DFT results

CrN2Nb (space group P4/mmm), -3% [100] uniaxial strain by DFT-HSE06 -> net moment 0.60 μB/atom